GeMoO$_{5}$ (#31), +3% uniaxial strain along [010]; DFT-PBEsol; density of states within about 0.4 eV of the Fermi energy 0.181 states/eV per atom; uniaxial tensile stress (negative in compression) 10.28 GPa
TiVO4 (Pc), +1.5% biaxial strain in the (001) plane; DFT (LDA); density of states within about 0.4 eV of the Fermi energy 0.367 states/eV per atom; spin polarisation in the vicinity of the Fermi level 75.01 %; largest local spin magnetic moment μ$_{spin}$ 0.887 μ_B
Al$_{2}$La$_{3}$O$_{9}$Ti (#123), +2% biaxial strain in the (001) plane; DFT-r2SCAN; density of states within about 0.4 eV of the Fermi energy 0.179 states/eV per atom; spin polarisation in the vicinity of the Fermi level 53.39 %; largest local spin magnetic moment μ$_{spin}$ 0.557 μ_B
ordered Hf$_{0.6}$Zr$_{0.4}$STe (#156), +0.5% biaxial strain in the (0001) plane; r2SCAN+D3(BJ) (remark: doubtful); density of states within about 0.4 eV of the Fermi energy 0.157 states/eV per atom
In$_{6}$N$_{5}$P (#156), +0.8% biaxial strain in the (0001) plane; LAK; density of states within about 0.4 eV of the Fermi energy 0.050 states/eV per atom
Nb3VO8 (Cmmm); DFT-PBE; density of states within about 0.4 eV of the Fermi energy 0.469 states/eV per atom; spin polarisation in the vicinity of the Fermi level 32.25 %; largest local spin magnetic moment μ$_{spin}$ 1.969 μ_B
Ge$_{2}$Ni$_{3}$Pt$_{5}$Si$_{6}$ (#6); DFT-PBE; density of states within about 0.4 eV of the Fermi energy 0.303 states/eV per atom
FeCo6Pt7 (P4/mmm), at 10 GPa; DFT-PBE; density of states within about 0.4 eV of the Fermi energy 1.105 states/eV per atom; spin polarisation in the vicinity of the Fermi level -54.92 %; largest local spin magnetic moment μ$_{spin}$ 2.904 μ_B
CaMg$_{4}$Sc (#187); DFT-PBE; density of states within about 0.4 eV of the Fermi energy 0.941 states/eV per atom
RuCoNi2Si8 (P4mm); DFT-r2SCAN; density of states within about 0.4 eV of the Fermi energy 0.274 states/eV per atom
HfNb2C3 (C2/m), C2/m order with 39% unlike pairs; LDA (VWN); density of states within about 0.4 eV of the Fermi energy 0.315 states/eV per atom
LiNiO$_{7}$P$_{2}$ (#5), -0.8% biaxial strain in the (100) plane; DFT-PBEsol; density of states within about 0.4 eV of the Fermi energy 0.241 states/eV per atom; spin polarisation in the vicinity of the Fermi level 43.04 %; largest local spin magnetic moment μ$_{spin}$ 0.813 μ_B; strain energy 0.855 meV/atom; average in-plane stress (tensile positive) -1.838 GPa
ordered Sn$_{0.5}$Si$_{0.5}$Ge$_{4}$C (#8), +1.6% biaxial strain in the (010) plane, other dimensions held; r2SCAN+rVV10; density of states within about 0.4 eV of the Fermi energy 0.084 states/eV per atom
O$_{8}$Ta$_{3}$W (#65); revPBE; density of states within about 0.4 eV of the Fermi energy 0.447 states/eV per atom
Hf3Co4Ni2Si6 (C2/m); DFT-PBE; density of states within about 0.4 eV of the Fermi energy 0.609 states/eV per atom
ordered Sn$_{0.25}$Si$_{1.25}$Ge$_{0.5}$C (#156), +1.5% biaxial strain in the (10-10) plane, other dimensions held; DFT (LDA); density of states within about 0.4 eV of the Fermi energy 0.166 states/eV per atom